[DFT-r2SCAN] reduced-density amorphous InGaZnO4 (ρ = 5.53 g cm⁻³), In atom (with a share of the trapped electrons; neighbours O at 2.06, 2.11 and 2.14 Å; nearest metal In at 2.87 Å; 2.76 Å from the defect) at an O vacancy (charge 0; the missing O was bonded to 3 In and 1 Ga; nearest metals In at 2.2 Å, Ga at 2.2 Å, In at 2.4 Å, In at 2.8 Å and In at 3.0 Å) (remark: such values missed their lab check, which had only other elements; a learned potential made the glass): ¹¹⁵In NQCC (C_Q) = -232 MHz, electric field gradient asymmetry parameter = 0.56